Relaxed structures from a DFT study of interstitial O near the interface of amorphous HfO2 on amorphous Al2O3

They can include metastable forms and reference structures, such as a clean host or a free molecule. Learned potentials proposed many of the starting structures, and made any amorphous part.

A periodic cell (Al104Hf80O317, charge -2), relaxed in HSE06:
501
Lattice="11 11 0 -11 11 0 0 0 23.3476" pbc="T T T"
Al 3.315 7.172 0.001
Al 3.31 18.176 0.012
O 0.762 4.535 0.15
O 0.762 15.527 0.154
Hf 0.041 6.568 0.254
Hf 1.2 9.527 0.319
Hf 0.046 17.56 0.257
Hf 1.181 20.511 0.339
Hf -6.305 13.31 0.439
Hf 4.705 13.307 0.444
O -1.319 3.082 0.507
O 3.763 5.46 0.506
O -8.595 11.179 0.522
O 2.411 11.197 0.498
O -1.325 14.073 0.506
O 3.765 16.466 0.516
O -3.888 7.262 0.625
O 7.15 7.264 0.616
Hf -2.836 12.842 0.795
Hf 8.171 12.853 0.804
Hf -6.501 10.011 0.962
Hf 4.521 10.003 0.955
O 1.744 7.628 1.13
O -0.988 8.209 1.148
Hf -2.957 8.954 1.078
Hf 8.066 8.955 1.075
O 1.749 18.619 1.148
O -0.944 19.237 1.151
O -6.585 7.838 1.326
O 4.424 7.823 1.316
O -2.417 10.986 1.464
O 8.598 10.993 1.455
O -3.541 4.974 1.584
O -3.54 15.971 1.583
O 1 1.952 1.682
O 1.005 12.964 1.675
O -4.702 9.843 1.792
O 6.32 9.839 1.771
Hf -5.66 5.823 1.864
Hf 5.335 5.819 1.864
O -0.833 5.622 2.002
O 4.394 12.136 1.989
O -6.621 12.153 1.993
O -5.953 14.757 1.958
O 5.053 14.758 1.968
O -0.829 16.642 2.005
Hf 0.072 3.78 2.158
Hf 0.066 14.784 2.16
O 0.834 9.889 2.305
O 0.86 20.871 2.342
O -7.591 9.938 2.627
O 3.387 9.925 2.59
O -3.974 12.754 2.578
O 7.033 12.756 2.582
Hf 2.354 11.739 2.741
Hf -8.663 11.727 2.764
Hf 2.866 7.984 3.034
O 1.622 4.423 3.07
Hf -0.378 8.397 3.141
O 1.614 15.428 3.075
Hf 2.88 18.999 3.055
O -2.593 9.039 3.157
O 8.433 9.038 3.157
Hf -0.364 19.364 3.158
Hf -2.581 5.25 3.322
O 3.866 6.26 3.295
Hf -2.594 16.264 3.33
O 3.875 17.272 3.304
Hf -3.634 10.902 3.375
Hf 7.377 10.899 3.375
O -1.463 3.473 3.523
O -4.414 6.449 3.491
O -1.467 14.489 3.53
O -4.413 17.458 3.48
O 1.125 7.236 3.649
Hf -5.715 13.625 3.666
Hf 5.305 13.637 3.679
O 1.156 18.215 3.675
O -7.524 12.82 4.138
O 3.487 12.843 4.119
O -1.617 6.959 4.158
O -1.601 17.961 4.182
O -3.907 3.945 4.338
O -3.917 14.952 4.326
O 1.265 11.868 4.42
O -2.041 11.578 4.457
O 8.976 11.565 4.461
O -9.744 11.835 4.459
Hf 2.613 5.135 4.634
O 6.312 9.721 4.647
O -6.487 15.223 4.615
O 4.515 15.235 4.628
Hf 2.603 16.161 4.628
Hf -3.565 7.917 4.727
Hf 7.441 7.934 4.738
O -4.648 9.739 4.728
O -7.785 8.543 4.926
O 3.189 8.538 4.892
O -0.285 9.189 4.958
O -0.267 20.149 4.991
O -4.545 12.535 5.116
O 6.482 12.517 5.118
Hf -2.62 13.509 5.056
Hf 8.396 13.496 5.062
Hf -0.234 11.131 5.466
Hf 10.754 11.094 5.51
O 1.899 3.492 5.58
O 1.916 14.512 5.582
Hf -5.31 5.543 5.696
Hf -5.306 16.547 5.671
O -3.278 6.034 5.771
O 5.739 7.574 5.837
O -3.273 17.035 5.751
O -5.25 7.579 5.869
O 1.269 6.045 6.005
Hf -6.374 9.274 6.023
Hf 4.61 9.264 5.981
O 4.178 11.253 6.03
O 1.285 17.055 6.031
O -0.976 5.05 6.127
Hf -0.551 7.154 6.065
O -6.834 11.253 6.085
Hf -8.377 12.614 6.115
Hf 2.645 12.622 6.096
Hf -0.531 18.169 6.097
O -0.739 2.056 6.2
O -2.438 8.572 6.219
O 8.518 8.621 6.241
O -0.726 13.084 6.176
O -0.962 16.075 6.153
O 3.775 5.904 6.409
O 3.774 16.923 6.426
O -9.606 10.993 6.844
O 1.396 11.022 6.792
O -2.919 3.133 6.928
O -2.914 14.156 6.911
Hf 0.628 4.097 7.026
O -6.662 13.799 7.026
O 4.376 13.778 7.038
Hf 0.629 15.098 7.021
Hf -5.378 12.235 7.213
Hf 5.637 12.178 7.213
O 0.828 8.206 7.25
O 0.86 19.198 7.322
O -1.13 10.628 7.375
O 9.879 10.601 7.419
O -4.752 4.967 7.547
Hf -2.593 5.075 7.494
O -3.297 11.811 7.507
O -4.743 15.989 7.529
Hf -2.593 16.085 7.497
Hf 2.448 6.962 7.596
Hf -3.1 9.826 7.559
O 5.868 10.062 7.613
O 7.711 11.771 7.563
Hf 2.491 17.968 7.636
O 3.628 8.667 7.745
Hf 7.897 9.784 7.692
O -5.135 10.089 7.674
O 1.579 2.381 7.838
O -7.325 8.683 7.821
O 1.626 13.397 7.826
O -1.436 6.879 7.856
O -1.483 17.928 7.854
Hf -1.6 1.775 8.11
Hf -1.588 12.775 8.094
O 1.652 5.209 8.32
Hf 0.618 9.937 8.326
O -0.935 3.8 8.429
O -0.919 14.761 8.413
O 1.518 16.306 8.38
Hf 0.599 20.934 8.391
O 3.894 11.685 8.607
O -7.127 11.745 8.674
Hf 4.94 14.947 8.743
Hf -6.103 15.047 8.726
O -5.006 13.316 8.949
O 6.019 13.241 8.977
O -2.681 9.207 9.347
O -0.021 11.781 9.341
O -0.053 0.79 9.395
Hf 4.309 9.775 9.38
Hf -6.742 9.88 9.425
O 4.186 16.819 9.379
O -2.657 5.459 9.534
O 4.182 5.864 9.461
O 8.389 9.262 9.483
O -2.596 16.404 9.538
Hf -8.778 12.633 9.619
Hf 2.31 12.58 9.572
O 3.207 3.441 9.703
O 1.938 7.25 9.745
O -8.897 10.322 9.748
O 2.094 10.298 9.683
O 3.179 14.48 9.672
O 5.762 8.326 9.788
Hf -1.635 7.325 9.854
O -0.125 8.737 9.873
Hf -1.605 18.297 9.878
O 2.26 18.277 9.87
O -0.004 19.644 9.932
O -2.144 2.214 10.003
O -5.234 8.426 10.028
O -2.111 13.148 10.003
Hf 2.324 5.306 10.269
Hf 2.218 16.212 10.267
O 5.846 10.796 10.432
O -5.157 10.895 10.417
Hf -1.399 4.091 10.537
Hf -1.382 15.016 10.539
O 0.811 3.933 10.589
O 0.786 14.828 10.578
O -5.355 14.887 10.821
O 5.672 14.868 10.814
Hf -6.46 7.105 10.892
Hf 5.777 12.731 10.935
Hf -5.428 12.828 10.875
O -0.489 17.037 11.024
O -0.598 6.093 11.062
O 3.531 8.851 11.089
Hf -3.76 9.591 11.076
Hf 4.854 7.215 11.154
Hf 1.485 8.772 11.221
O -7.397 8.925 11.235
O 3.834 12.476 11.2
Hf -0.866 0.876 11.323
Hf 7.22 9.504 11.304
Hf -0.748 11.792 11.283
O -7.304 12.421 11.254
Hf 1.493 19.879 11.35
O -2.753 18.693 11.397
O -2.685 7.851 11.492
O 1.381 12.441 11.508
O 1.271 1.493 11.571
O -2.717 11.234 11.773
O 8.134 11.41 11.763
O 3.192 6.09 11.996
O -4.88 6.423 12.046
O 3.188 16.942 12.016
O -0.82 2.745 12.094
O -2.752 4.439 12.088
Al -4.494 4.669 12.102
O 0.068 10.102 12.103
O -0.752 13.614 12.118
O -2.668 15.272 12.096
Al -4.396 15.508 12.132
O -4.67 17.204 12.094
O -0.021 21.137 12.094
Al 0.882 3.234 12.209
Al 0.931 14.141 12.208
O 5.804 8.532 12.417
Al -8.289 12.219 12.736
Al 2.828 12.198 12.676
O -4.513 13.071 12.687
Al -0.296 6.284 12.796
O 1.067 7.453 12.827
O 6.486 13.141 12.807
Al -0.251 17.222 12.777
O 1.105 18.431 12.827
Al -3.555 7.296 12.976
O -4.207 9.065 12.999
Al -3.53 18.359 13.005
O 0.679 15.735 13.109
O 0.599 4.793 13.154
O -8.883 10.468 13.234
O 7.924 9.178 13.283
O 2.182 10.546 13.285
Al -2.833 12.298 13.33
O 2.237 2.938 13.355
Al 8.114 12.33 13.384
O 2.273 13.861 13.364
O -1.971 6.361 13.609
Al 2.69 6.671 13.625
O 4.34 11.636 13.593
O -1.883 17.244 13.583
Al 2.711 17.608 13.623
O -6.754 11.66 13.652
O -1.142 11.678 13.708
O 9.843 11.769 13.653
O -4.424 4.577 13.907
Al 0.404 10.656 13.883
O -4.362 15.457 13.939
Al 0.314 21.665 13.871
Al -2.635 4.54 13.994
O -7.47 8.19 14.005
Al -2.57 15.51 14.014
O 3.446 8.227 14.087
Al 3.653 10.041 14.246
Al -5.359 12.547 14.19
O -2.342 2.816 14.328
Al -7.423 10.028 14.263
Al 5.66 12.525 14.255
O -2.321 13.758 14.313
O 4.423 5.884 14.444
O -3.978 11.451 14.509
O 4.362 16.839 14.502
O 7.051 11.46 14.597
Al 1.52 4.104 14.682
Al 7.004 9.647 14.697
Al -4.176 9.683 14.663
Al 1.524 15.08 14.67
O -4.271 7.304 14.752
O 6.786 7.342 14.773
O 0.877 1.203 14.883
Al -0.755 2.124 14.917
Al -0.746 13.081 14.929
Al -6.124 7.511 15.018
Al 4.907 7.57 14.967
O 0.878 12.19 14.95
O 1.98 5.841 15.074
Al -5.61 15.607 15.133
O 1.941 16.84 15.075
O 5.26 9.486 15.219
O -0.147 9.623 15.221
Al 5.371 15.584 15.168
O -0.203 20.654 15.231
O -5.835 9.502 15.298
O -0.15 3.805 15.386
O -5.79 13.77 15.419
O -0.154 14.795 15.363
O 5.241 13.756 15.48
O -2.764 9.163 15.6
O -2.563 5.201 15.817
O -7.911 10.835 15.783
O 3.22 10.902 15.773
O -2.549 16.176 15.837
Al -2.778 7.28 15.858
O 8.201 9.165 15.921
Al -2.775 18.31 15.934
O 2.41 3.203 15.985
Al -8.802 12.359 16.032
Al 2.245 12.374 16.024
O 2.434 14.219 15.982
O -1.006 7.07 16.211
O -1.006 18.07 16.232
Al -1.665 10.404 16.336
O -1.338 12.196 16.343
O 9.683 12.227 16.339
Al -0.732 5.19 16.449
Al 9.335 10.434 16.446
Al -0.739 16.176 16.45
Al 0.065 8.445 16.51
Al 0.05 19.46 16.506
O 4.3 7.322 16.649
O -6.708 7.326 16.683
Al 2.327 6.281 16.799
Al 2.295 17.264 16.805
O -5.165 15.873 16.89
O 5.859 15.899 16.899
Al -6.658 10.315 17.003
Al 4.385 10.319 17.017
O 1.634 7.929 17.16
Al -5.478 13.392 17.179
Al 5.563 13.368 17.238
O 1.622 18.924 17.154
Al -3.362 4.706 17.354
O 0.76 5.514 17.35
O -5.665 11.71 17.416
O -3.741 13.864 17.381
O 7.289 13.881 17.419
Al -3.385 15.703 17.353
O 0.755 16.495 17.355
O -3.632 7.158 17.467
O 5.419 11.678 17.507
O -3.65 18.073 17.502
O -0.653 9.688 17.634
O -2.991 10.977 17.587
Al -2.484 12.653 17.559
Al 8.594 12.72 17.599
O 8.087 11.06 17.706
O -8.51 12.559 17.743
O 2.541 12.568 17.738
O -0.587 20.712 17.665
Al 2.541 3.397 17.774
Al -5.38 7.612 17.79
Al 5.612 7.587 17.779
Al 2.56 14.403 17.773
O 3.198 5.172 17.903
O 3.208 16.175 17.903
O -1.381 4.416 17.967
O -5.493 9.323 18.001
O 5.53 9.301 17.98
O -1.365 15.405 17.985
O -8.046 10.08 18.199
O 2.967 10.088 18.181
O -6.591 14.162 18.422
O 4.435 14.168 18.431
Al 4.898 4.973 18.459
Al 4.913 15.988 18.463
Al 6.809 10.339 18.638
Al 2.126 8.678 18.682
Al -4.183 10.302 18.653
Al 2.111 19.667 18.685
O 1.18 3.543 18.953
Al 0.192 5.049 19.022
O 1.199 14.538 18.951
Al 0.183 16.026 19.023
O -3.362 5.163 19.09
O -1.862 13.051 19.13
O -3.369 16.125 19.102
O -1.793 2.102 19.176
O -5.669 6.595 19.166
O 5.304 6.579 19.163
Al -0.302 10.39 19.225
Al -8.309 11.52 19.245
Al 2.7 11.525 19.237
Al -2.994 7.021 19.265
Al -3.002 18.003 19.275
Al -0.289 21.381 19.269
O -1.283 6.96 19.525
O -3.393 8.903 19.474
O 7.604 8.913 19.457
O 0.867 11.652 19.529
O -1.295 17.951 19.541
Al -2.158 3.884 19.61
O -10.129 11.642 19.565
Al -2.163 14.843 19.589
O 0.699 9.017 19.681
O 0.703 20 19.714
O 1.123 6.284 19.95
O 3.068 7.942 19.94
O 3.064 18.926 19.936
O 1.109 17.261 19.962
O -4.3 11.444 20.09
O 6.712 11.455 20.113
Al 1.007 2.311 20.205
Al 1.014 13.312 20.203
O -8.241 13.001 20.288
O 2.764 12.997 20.292
O -5.646 15.448 20.269
O 5.353 15.463 20.272
O -1.542 10.788 20.387
O 9.463 10.799 20.408
Al -7.022 14.224 20.387
Al 3.98 14.229 20.392
Al 0.016 7.585 20.459
O -7.214 10.658 20.527
O 3.798 10.661 20.515
Al -2.733 12.283 20.522
Al 8.281 12.3 20.524
Al 0.007 18.567 20.472
O -0.71 4.273 20.564
O -0.71 15.22 20.554
Al 2.699 6.33 20.769
O 7.837 14.064 20.848
Al 2.69 17.324 20.775
O -3.152 14.043 20.858
Al -5.264 6.119 20.975
Al 5.735 6.111 20.968
O -3.742 7.031 20.989
O -3.754 18.039 20.979
O 2.983 4.55 21.108
Al -7.021 8.904 21.136
Al 3.992 8.91 21.133
O 2.983 15.549 21.116
Al -3.762 8.767 21.184
Al 7.247 8.781 21.168
Al -5.719 11.329 21.252
Al 5.29 11.334 21.253
O -5.926 13.264 21.414
O 5.073 13.275 21.423
O -5.345 9.403 21.546
O 5.662 9.406 21.55
Al -4.604 14.507 21.631
Al 6.392 14.514 21.64
O -6.673 6.986 21.708
O 4.329 6.982 21.702
O 0.491 2.433 21.913
O 0.501 13.426 21.914
Al -1.465 10.636 22.133
O 0.074 8.106 22.172
Al 9.531 10.657 22.152
O 0.073 19.093 22.183
O -2.529 12.019 22.3
O 8.479 12.047 22.304
Al -0.612 3.892 22.362
O -4.585 5.125 22.39
O 1.944 6.364 22.411
O -2.628 9.328 22.427
O 8.378 9.337 22.423
Al -0.614 14.88 22.36
O -4.573 16.121 22.379
O 1.944 17.361 22.421
O -1.56 5.553 22.73
O -1.551 16.543 22.723
O -7.882 8.985 22.771
O 3.134 8.988 22.767
Al 2.508 4.587 22.884
O -10.931 10.969 22.895
O 0.065 10.961 22.878
Al 2.513 15.589 22.894
O -5.838 11.42 23.028
O 5.167 11.423 23.025
O -8.169 13.824 23.223
O 2.843 13.833 23.232
Al 1.353 1.577 23.291
Al -3.223 5.742 23.342
Al 1.367 12.594 23.287
O -4.379 13.746 23.289
O 6.627 13.753 23.294
Al -3.215 16.733 23.341
